r2SCAN+rVV10//rev-vdW-DF2 predicts that the dissociation of adsorbed CH₃CH₂CH₂ into adsorbed CH₃CHCH₂ and H on Ni(111) (remark: the same calculation in rev-vdW-DF2 missed its lab check) has an activation energy from the adsorbed reactant of 0.19 eV. RPBE//rev-vdW-DF2 predicts that the reaction Ti(N(CH3)2)4* → Ti(CH3NCH2)(N(CH3)2)3* + H* on Si-terminated C54-TiSi2(111) precovered with 17.6 Ti per nm² (1.82 nm² cell) (remark: the program warned about an electronic state; the barrier may be too high, as the path starts above the reactants' lowest state) has an activation energy from the adsorbed reactant of 0.91 eV. rev-vdW-DF2 gives SiH₂I(ads) → SiHI(ads) + H(ads) on Si-terminated TaSi₂(10-12) (remark: this method missed its lab check) an activation energy from the adsorbed reactant of 0.22 eV. optB88-vdW//rev-vdW-DF2 gives AlCl₃F(ads) → AlCl₃(ads) + F(ads) on Al-terminated Al₃Ti(110) (remark: the same calculation in rev-vdW-DF2 missed its lab check) an activation energy from the adsorbed reactant of 0.26 eV. RPBE//rev-vdW-DF2 predicts that the dissociation of adsorbed MoO₂I₂ into adsorbed MoO₂I and I on Mo(321) (remark: it probably has a faster way to split) has an activation energy from the adsorbed reactant of 0.15 eV and a transition-state level on the energy profile, with the gas-phase reactant as zero of -4.66 eV. r2SCAN+rVV10//rev-vdW-DF2 predicts that decomposition of adsorbed CHCHCHCHCHC to adsorbed CHCHCH and adsorbed CHCHC on N/Ti-terminated TiN(100) (remark: the same calculation in rev-vdW-DF2 missed its lab check; the saddle has no imaginary mode on a rigid slab) has an activation energy from the adsorbed reactant of 1.84 eV. r2SCAN+rVV10//rev-vdW-DF2 gives *HCOO → *CO₂ + *H on Rh(111) predosed with fluorine to 11.9 atoms nm⁻² (1.01 nm² cell) (remark: the same calculation in rev-vdW-DF2 missed its lab check on clean surfaces' barriers; the barrier may be too high, as the path starts above the reactants' lowest state; the saddle is mainly another motion than the bond's breaking; the slab's lower magnetic state isn't used) an activation energy from the adsorbed reactant of 1.27 eV and a reverse activation energy relative to the separately adsorbed products of 1.65 eV. r2SCAN+rVV10//rev-vdW-DF2 gives the reaction Ta(N(CH3)2)3(NH2)* → Ta(HN(CH3)2)(N(CH3)2)2(NH)* on N-terminated ε-TaN(10-11) (remark: the same calculation in rev-vdW-DF2 missed its lab check) an activation energy from the adsorbed reactant of 1.95 eV. optB88-vdW//rev-vdW-DF2 predicts that BH₂OC(CH₃)(CHC(CH₃)(O))* → acac* + BH₂* on Ru(10-15) (acac: acetylacetonate) (remark: the same calculation in rev-vdW-DF2 missed its lab check) has an activation energy from the adsorbed reactant of 0.75 eV and a transition-state level on the energy profile, with the gas-phase reactant as zero of -2.17 eV. rev-vdW-DF2 predicts that the fragmentation of adsorbed Al(CH₃)₂ClF into Al(CH₃)ClF and CH₃ adspecies on Al-terminated RuAl(100) (remark: this method missed its lab check) has an activation energy from the adsorbed reactant of 0.50 eV. r2SCAN+rVV10//rev-vdW-DF2 gives MoO₂NCl* dissociation to MoO₂Cl* and N* on β-Mo₂N(001) (Mo/N termination) (remark: the same calculation in rev-vdW-DF2 missed its lab check) an activation energy from the adsorbed reactant of 0.93 eV. optB88-vdW//rev-vdW-DF2 predicts that CH₂NCH* → CHNCH* + H* on the Si-terminated tetragonal MoSi₂(112) surface (remark: the same calculation in rev-vdW-DF2 missed its lab check; the surface itself rearranges; the barrier may be too low, as DFT didn't follow the whole path) has an activation energy from the adsorbed reactant of 1.36 eV. r2SCAN+rVV10//rev-vdW-DF2 predicts that the reaction AlH2(dmap)* → AlH2* + dmap* on Cu(111) (dmap: 1-dimethylamino-2-propoxide) (remark: the same calculation in rev-vdW-DF2 missed its lab check; only an estimate, as no saddle converged; further bonds break past the saddle) has an activation energy from the adsorbed reactant of 2.12 eV and a transition-state level on the energy profile, with the gas-phase reactant as zero of -0.01 eV. RPBE//rev-vdW-DF2 predicts that the reaction Me-amd* → CH3NC(CH3)NCH2* + H* on Al/Rh-terminated RhAl(110) (Me-amd: N,N'-dimethylacetamidinate) has an activation energy from the adsorbed reactant of 0.91 eV. optB88-vdW//rev-vdW-DF2 gives CHOH(ads) → HCO(ads) + H(ads) on Si-terminated NbSi₂(10-12) (remark: the same calculation in rev-vdW-DF2 missed its lab check; the surface itself rearranges) an activation energy from the adsorbed reactant of 0.48 eV. RPBE//rev-vdW-DF2 gives the reaction SiH2I2* → SiH2I* + I* on Ni-terminated δ-Ni2Si(100) (axes b < a < c) (remark: an adsorbate has partly split; it probably has a faster way to split) an activation energy from the adsorbed reactant of 0.26 eV. RPBE//rev-vdW-DF2 gives the reaction Al(acac)I* → AlI* + acac* on Al/Sc-terminated Al3Sc(111) (acac: acetylacetonate) (remark: DFT didn't follow the whole path) an activation energy from the adsorbed reactant of 0.92 eV. rev-vdW-DF2 predicts that decomposition of adsorbed Al(C₂H₅)₃Cl to adsorbed Al(C₂H₅)₂Cl and adsorbed C₂H₅ on Al/Ni-terminated NiAl(110) (remark: this method missed its lab check) has an activation energy from the adsorbed reactant of 0.44 eV. rev-vdW-DF2 gives the reaction CH3CH2CH2* → CH3CHCH2* + H* on Ir(211) (remark: this method missed its lab check) an activation energy from the adsorbed reactant of 0.23 eV. rev-vdW-DF2 gives the reaction Sc(MeCp)2* → Sc(cyclo[C(CH2)CHCHCHCH])(MeCp)* + H* on Sc/Si-terminated ScSi(010) (axes c < a < b) (remark: this method missed its lab check; the barrier may be too low, as DFT didn't follow the whole path) an activation energy from the adsorbed reactant of 1.14 eV. r2SCAN+rVV10//rev-vdW-DF2 gives Al(C₂H₅)₃I* decomposition to Al(C₂H₅)₂I* + C₂H₅* on an Al-terminated γ-TiAl(110) slab (remark: the same calculation in rev-vdW-DF2 missed its lab check; the slab's lower magnetic state isn't used) an activation energy from the adsorbed reactant of 0.59 eV. RPBE//rev-vdW-DF2 predicts that the reaction AlCpI2* → AlCpI* + I* on Al-terminated Al3Ta(110) has an activation energy from the adsorbed reactant of 0.09 eV and a transition-state level on the energy profile, with the gas-phase reactant as zero of -1.06 eV. r2SCAN+rVV10//rev-vdW-DF2 gives the reaction Co(CH3N(CH2)CH2CH2N(CH3)CH3)* → Co* + CH3N(CH2)CH2CH2N(CH3)CH3* on Si-terminated CoSi2(111) (remark: the same calculation in rev-vdW-DF2 missed its lab check) an activation energy from the adsorbed reactant of 0.88 eV.